loss of one O atom from adsorbed CFO to the Rh(111) surface, leaving CF* and O* | rev-vdW-DF2 | d(O–C) at the transition state for the bond being cleaved: 1.86 Å | ν‡ (magnitude of the imaginary frequency, fixed slab): 547 1/cm | net atomic Bader charges summed over the adsorbate in the transition state: -0.76 e | zero-point energy correction to the forward activation energy: -0.07 eV
the reaction CFCCHC(CF2)O* → CF2CCHCCF* + O* on Al-terminated θ-CuAl2(001) | rev-vdW-DF2 | d(O–C) at the transition state for the bond being cleaved: 1.96 Å | ν‡ (magnitude of the imaginary frequency, fixed slab): 387 1/cm | net atomic Bader charges summed over the adsorbate in the transition state: -3.43 e | zero-point energy correction to the forward activation energy: -0.09 eV
loss of one O atom from adsorbed HCOO to the Ni(111) surface, leaving HCO* and O* | rev-vdW-DF2 | d(O–C) at the transition state for the bond being cleaved: 1.85 Å | ν‡ (magnitude of the imaginary frequency, fixed slab): 313 1/cm | net atomic Bader charges summed over the adsorbate in the transition state: -0.96 e | zero-point energy correction to the forward activation energy: -0.08 eV
loss of one O atom from adsorbed CO2 to the Ru(10-15) surface, leaving CO* and O* | rev-vdW-DF2 | d(O–C) at the transition state for the bond being cleaved: 1.83 Å | ν‡ (magnitude of the imaginary frequency, fixed slab): 461 1/cm | net atomic Bader charges summed over the adsorbate in the transition state: -1.21 e | zero-point energy correction to the forward activation energy: -0.06 eV
loss of one O atom from adsorbed HCOO to the Ir(211) surface, leaving HCO* and O* | rev-vdW-DF2 | d(O–C) at the transition state for the bond being cleaved: 1.88 Å | ν‡ (magnitude of the imaginary frequency, fixed slab): 289 1/cm | net atomic Bader charges summed over the adsorbate in the transition state: -0.88 e | zero-point energy correction to the forward activation energy: -0.07 eV
dissociation of adsorbed CO2 into adsorbed CO and O on the Al/Ir-terminated IrAl(110) surface | rev-vdW-DF2 | d(O–C) at the transition state for the bond being cleaved: 1.77 Å | ν‡ (magnitude of the imaginary frequency, fixed slab): 332 1/cm | net atomic Bader charges summed over the adsorbate in the transition state: -1.20 e | zero-point energy correction to the forward activation energy: -0.05 eV
the reaction CO2* → CO* + O* on Mo(111) | rev-vdW-DF2 | d(O–C) at the transition state for the bond being cleaved: 1.57 Å | ν‡ (magnitude of the imaginary frequency, fixed slab): 222 1/cm | net atomic Bader charges summed over the adsorbate in the transition state: -1.68 e | zero-point energy correction to the forward activation energy: -0.07 eV
dissociation of adsorbed CO2 into adsorbed CO and O on the Al/Sc-terminated Al3Sc(111) surface | rev-vdW-DF2 | d(O–C) at the transition state for the bond being cleaved: 1.67 Å | ν‡ (magnitude of the imaginary frequency, fixed slab): 263 1/cm | net atomic Bader charges summed over the adsorbate in the transition state: -1.76 e | zero-point energy correction to the forward activation energy: -0.05 eV